| Compound | Symmetry | Case | Theory | Remark | Result |
|---|---|---|---|---|---|
| Pt4In7Sn | P-43m, #215 | - | r2SCAN meta-GGA | doubtful | density of states within about 0.4 eV of the Fermi level 0.372 states/eV per atom; energy of mixing from PtSn2 and PtIn2 in the Fm-3m structure -5.660 meV/atom |
| SnGeS4 | I-4 | +1.5% biaxial strain in the (100) plane | HSE06 hybrid DFT | - | volume 27.8 Å³/atom |